First-principles data

According to r2SCAN with HSE06 band edges, interstitial Pt in B4C (Cm) (remark: a lower state may be missing) has a zero-phonon line (ZPL) for electron capture at q = +1 of 2.76 eV, a reorganisation energy λ for electron capture by a centre of charge +1 of 0.29 eV, an avg. phonon energy (e⁻ capture at q = +1) of 66 meV, a lower bound on the electron–phonon coupling strength (Huang–Rhys S) for electron capture at defect charge +1 of 4.4, a classical barrier for nonradiative electron capture in the +1 charge state of 5.22 eV and an emission linewidth at 300 K for electron capture by the +1 charge state of 0.35 eV.